fcc Cu(100) on top of tetragonal Ca₄As₂O(001) by r2SCAN+rVV10 (remark: this method failed a lab check: work of separation) -> work of separation (WoS) 1.28 J m-2
hexagonal InN(112̄0) on top of monoclinic Ga₂O₃(100) by r2SCAN+rVV10 -> work of separation (WoS) 0.903 J m-2, shortest film–substrate distance 2.05 Å, dipole-induced potential shift at the interface -0.505 eV
hexagonal Na₃P(0001) on top of cubic PbSe(111) by r2SCAN+rVV10 -> work of separation (WoS) 0.999 J m-2, shortest film–substrate distance 2.69 Å, dipole-induced potential shift at the interface -1.06 eV
hexagonal LaZn₅(0001) on top of hexagonal Ru(0001) by r2SCAN+rVV10 -> work of separation (WoS) 4.25 J m-2, shortest film–substrate distance 2.62 Å, contact potential difference (CPD) -0.404 eV
cubic SrTiO₃(100) on top of orthorhombic RuP₂(101) by r2SCAN+rVV10 -> work of separation (WoS) 1.42 J m-2, shortest film–substrate distance 1.67 Å, dipole-induced potential shift at the interface -0.798 eV
fcc Al(110) on top of monoclinic Cu₂SnS₃(010) by r2SCAN+rVV10 (remark: this method failed a lab check: work of separation) -> work of separation (WoS) 1.51 J m-2
cubic GaP(110) on top of orthorhombic MgSiN₂(010) by r2SCAN+rVV10 -> work of separation (WoS) 1.16 J m-2, shortest film–substrate distance 1.80 Å, dipole-induced potential shift at the interface 0.821 eV
F-43m AlP(100) on P21/c Bi2O3(10-1) by r2SCAN+rVV10 -> work of separation (WoS) 1.77 J m-2, shortest film–substrate distance 1.70 Å, dipole-induced potential shift at the interface 1.27 eV